Simulation summary

According to ωB97M-V//ωB97X-D3(BJ), the post-reaction complex of the ligand exchange WCl₅ + Ga(CH₃)₃ → W(CH₃)Cl₄ + Ga(CH₃)₂Cl in the gas phase (doublet) (remark: not checked against measurements; strong spin-orbit coupling is left out) has a ΔH(298 K) relative to separated reactants of -135.0 kJ mol⁻¹.
At the DLPNO-CCSD(T)/CBS//B3LYP-D4 plus ωB97M-V/SMD solvation level, the aqueous oxidation of the Si-H bond of SiH(SiH3)(OH)-H (a cluster model of silicon) by H2O2 (3 further explicit waters, etchant at 1 mol/L, multistep oxidation) (remark: this method missed its lab check) shows a complexation free energy at 25 °C (reactant complex minus separated reactants) of 28.0 kJ mol⁻¹, a ΔGIM relative to the sum of the isolated reactants (adduct intermediate, T = 25 °C) of 84.4 kJ mol⁻¹, a ΔG(25 °C) for separated reactants → TS2 (Si–H and O–O cleavage with H–O formation and H transfer) of 123.9 kJ mol⁻¹ and a free energy of the product complex with respect to the isolated reactants at 25 °C of -432.3 kJ mol⁻¹.
According to PBEsol on r2SCAN geometries, one Sc atom incorporated in the a-SiC:H network with 42% H (charge 0, mean over cells' lowest sites) (remark: not checked against measurements; the glass is a bond-switching model; charge or spin leaves the guest in some cells) has a solution energy referenced to bulk Sc of 0.39 eV and a solution energy relative to a free Sc atom of -4.15 eV.
At the HISS level, interstitially incorporated H close to where the SiO₂ film meets the 4H-SiC(11-20) substrate (4.3 Å into the amorphous SiO2 from interface 1, bonded to 1 O at charge +1, bonded to 1 Si at charge -1) (remark: one site in one model; a metastable level in HSE06; its rebonding leaves an atom further out short of a bond; the H stays a proton, with its electrons on the stack's own atoms; the same calculation in HSE06 missed its lab check) shows a trap energy ET − EV for the 0/-1 transition, with EV of 4H-SiC of 2.54 eV.
At the r2SCAN+rVV10 level, a C atom (in C4H9S; bonded to 2 H and 2 C; one of 2 alike) of reacted BuSH (split into C4H9S (on Si) and H (on Si)) on bare NiSi (010) substrate (Pnma axes, b < a, c) (coverage 0.89 per nm²) (remark: the thin slab distorts; the surface is metastable, as it has a lower form; other products may be lower) shows a length of the C–H bond of 1.10 angstrom, a smallest bond length d(C–C) of 1.52 angstrom, a longest C–C bond length of 1.53 angstrom and a height above the topmost non-hydrogen atom of the adsorbate-free surface of 4.0 angstrom.
At the HSE06-D3(BJ)//r2SCAN+rVV10 level, the reaction O-ZnEt* + O → O-ZnO* + Et (ligand's substitution by a radical; following O-H* + ZnEt2 → O-ZnEt* + C2H6; the grafted Zn is bonded to one O and one OH of the surface) on hydroxylated ZnO (wurtzite) (0001), 5.6 bridging OH/nm^2 (1.08 nm² cell) (remark: not checked against measurements; charge probably enters the slab's conduction band, so it's sensitive to the k-mesh and method; its electronic state is in doubt; the polar slab has an unscreened field; the surface has already gained unpaired spins) shows a reactant adsorption energy (negative if bound) of -0.80 eV.
According to r2SCAN+rVV10, a near-interface Ge dangling bond with two Si and one Ge back-bonds at SiO₂ on strain-relaxed Si₀.₂₅Ge₀.₇₅(001) (0.9 Å into the Si0.25Ge0.75 from interface 1, total charge 0, reaction: Ge-H + H′2 → Ge-H′ + HH′) (remark: one path at one site in one model; the products have a lower arrangement; the same calculation in HSE06 missed its lab check) has a reverse barrier of 2.26 eV and a ΔE = E_final − E_initial of 0.72 eV.
According to r2SCAN+rVV10, GaN (wurtzite), Ca content 8.33% and Zr content 8.33% of cation sites ((0001) film at +2% biaxial strain, one quasi-random Ga40Ca4Zr4N48 cell, lowest unconstrained path found for polarization reversal in 48 formula units) has a volume per cation at the transition state of 24.94 Å³, a transition-state c/a ratio of 1.558 and a computed band gap Eg (at the transition state) of 1.9 eV.
According to DFT-r2SCAN, an O atom (bonded to 4 Zn; 3.07 Å from the defect) at two interstitial H from a split H2 (charge 0; as one H on metal and a hydroxyl; the metals nearest to either H are Zn at 1.6 Å, Zn at 1.7 Å, Zn at 2.5 Å, Zn at 2.5 Å and In at 2.7 Å) in amorphous indium zinc oxide with an atomic In:Zn ratio of 1:3 (remark: not checked against measurements; a learned potential made the glass; includes a lasting rearrangement of the glass; with the core hole its sign may differ) has an O 1s BE shift (initial state only) vs. mean O BE of the defect-free film of 0.42 eV and an O 1s binding energy shift in the initial-state approximation, relative to the same atom without the defect of 0.02 eV.
At the DFT-HSE06 level, V_O defect in the interface region of a-La₂O₃ on a-SiO₂ (6.1 Å into the amorphous La2O3 from interface 1, at a site bonded to 4 La, Fermi level at the VBM of amorphous La2O3, against O2 molecules) (remark: one site in one model; a nearby site is lower; a lower state of another sort isn't counted; a lower structure may be missing; not checked against measurements) shows a defect formation energy E_f for q = +2 of -1.15 eV.
At the HSE06 (partly with r2SCAN force constants) + T-matrix and Boltzmann transport level, the point defect Ce_Ga in beta-Ga₂O₃ (octahedral Ga site, charge +1, no free-carrier scattering, 1e20 defects/cm³) (remark: the same calculation in r2SCAN missed its lab check on dopants that give free carriers; the defect's scattering is probably a little low) shows a mean phonon scattering rate at 1.5 THz due solely to defect-induced IFC changes of 3.6 ns⁻¹, a mean phonon scattering rate at 2 THz due solely to defect-induced IFC changes of 43 ns⁻¹, a mean phonon scattering rate at 3 THz due solely to defect-induced IFC changes of 70 ns⁻¹, a mean phonon scattering rate at 4 THz due solely to defect-induced IFC changes of 96 ns⁻¹ and a mean phonon scattering rate at 6 THz due solely to defect-induced IFC changes of 78 ns⁻¹.
According to PBEsol on r2SCAN geometries, the point defect Ga_Al in ScAl (Pm-3m) (rich limits set by the pure elements or spontaneous vacancies, ignoring other compounds) (remark: not checked against measurements) has a solution energy of Ga under Sc-rich conditions, relative to bulk Ga of -1.24 eV and a solution energy of Ga under Al-rich conditions, relative to bulk Ga of -0.30 eV.
At the DFT-PBEsol level, randomly placed interstitial O atoms in Ni₂Al₃ (P-3m1) (12.0 per 100 lattice sites, begun near sites of Ni, with those atoms pushed between the sites instead) (remark: not fully relaxed) shows a N(EF) of 0.32 states/(eV atom).
At the RPBE//rev-vdW-DF2 level, CH₃CHNH(ads) on Pt(111) (remark: the same calculation in rev-vdW-DF2 missed its lab check) shows an E_ads (negative if bound) of -0.33 eV and a formation energy referenced to gas-phase CH₄, NH₃ and H₂ of 2.58 eV.
At the DFT-PBEsol level, the band of the antisymmetric N-C stretch of CH3 bonded to N (3 modes per cell) at the reacting site after the step O-H* + Hf(NMe2)4 → O-Hf(NMe2)3* + HNMe2 on OH/H-terminated AlN(10-10) (one OH on each surface Al, one H on each surface N) (0.9 nm² cell) (remark: not checked against measurements; the product may have lower forms) shows a per-cell infrared absorption intensity for light polarized normal to the surface of 15 km/mol.
At the DFT-HSE06 level, oxygen vacancy in 10:1:1 amorphous In-Ga-Zn oxide (In:Ga:Zn cation ratio) (mean over 10 sites with 4 In around the O site, Fermi level at the conduction band minimum, against ½O2) (remark: a learned potential made the glass; not checked against measurements) shows an E^f (q = +2) of 2.26 eV.
According to LAK + Landauer transport, Si at the grain boundary of a Σ7 (321)[-111] symmetric tilt bicrystal of bcc W (substituting for W, 5.32 solute atoms per nm²) (remark: the same calculation in r2SCAN missed its lab check on pure metals' clean boundaries; the solute changed the boundary's structure; may not be converged) has a solute-induced increase in specific grain boundary resistance of 0.38 fΩ m², an area-specific resistance of 1.75 fΩ m², an electron reflection coefficient R (mean) of 56.0 % and a Landauer conductance per unit area of 0.3193 ×10¹⁵ S/m².
According to DFT-HSE06, Mg on Ti's site next to N on O's site in anatase TiO2 (I41/amd) (charge 0, spin 1/2, about Cs symmetry, nucleus: Ti with 5 O at 1.85 to 2.11 Å and 1 N at 1.95 Å, 1.95 Å from the atom with the most spin) has a ⁴⁷Ti isotropic hyperfine coupling constant of 3.95 MHz, an axial component of the ⁴⁷Ti hyperfine tensor, (A∥ − a_iso)/2 of 0.26 MHz, a CQ(⁴⁷Ti) of 27.5 MHz, an asymmetry parameter η of 0.15, a Voronoi atomic spin population ρ of -0.023 electrons and an atomic s spin population ρs (PAW sphere) of -0.002 electrons.
At the DFT-r2SCAN level, a Ga atom (bonded to 5 O; 3.49 Å from the defect) at an O vacancy (charge +2; the missing O was bonded to 4 Zn; nearest metals Zn at 2.1 Å, Zn at 2.6 Å, Zn at 2.8 Å, Zn at 2.9 Å and Ga at 3.5 Å) in amorphous In-Ga-Zn oxide (In:Ga:Zn = 1:3:6) (remark: such values missed their lab check; a learned potential made the glass) shows a ⁷¹Ga quadrupolar coupling constant C_Q of -6.5 MHz and an electric field gradient asymmetry parameter of 0.82.
At the rev-vdW-DF2//r2SCAN+rVV10 level, adsorbed NO on an unsupported WS₂ monolayer (coverage 0.72 per nm², intact) (remark: not checked against measurements) shows an adsorption energy E_ads (negative = exothermic) of -0.13 eV.
According to r2SCAN+rVV10//rev-vdW-DF2, the reaction Al(CH3)2* → Al(CH3)* + CH3* on Al-terminated NiAl(100) (remark: this method puts whole depositions too far uphill) has a reaction energy for separately adsorbed reactants and products of -0.79 eV.
At the DFT-r2SCAN level, a free-standing 0.71 nm thick (111) film of Ag (Fm-3m) (3 atomic layers, with 6.9 N atoms/nm² adsorbed in an ordered layer on the top face, 300 K, current along [10-1]) (remark: not checked against measurements; magnetic here, unlike the bulk, perhaps spuriously; the adsorbed layer is unstable against desorbing as molecules) shows a ballistic conductance per unit width of 3.80 G₀/nm, a ballistic conductance per unit cross-sectional area of 0.414 ×10¹⁵ S/m², a specific ballistic conductance (G/A) divided by its bulk value of 0.457, a ratio of electrical conductivity to that of the bulk for a common constant relaxation time of 0.259, a relative contribution of the higher-conductance spin channel to the ballistic conductance of 56 % and a fraction of the adsorbate-free film's ballistic conductance along the same lattice direction of 0.434.
According to DFT-HSE06, the point defect P_Cd in Mg₃CdTe₄ (P-43m) (an ordered alloy, with the pure elements as reservoirs) (remark: not checked against measurements) has a defect formation energy E^f for a mid-gap Fermi level of 3.31 eV, a most stable charge state with the Fermi level at midgap of 1 e, a formation energy at the VBM for charge state +2 of 1.71 eV, a formation energy at the VBM for charge state +1 of 1.94 eV, a formation energy at the VBM for charge state 0 of 3.45 eV and a formation energy at the VBM for charge state -1 of 4.97 eV.
According to DD-r2SCAN, Ti_Si–Hᵢ in β-Si₃N₄ (net spin 0 μB at charge -1 and 1 μB at charge -2) has a (1-/2-) double acceptor level above the valence band of 4.98 eV and a (1-/2-) double acceptor level below the conduction band of 1.97 eV.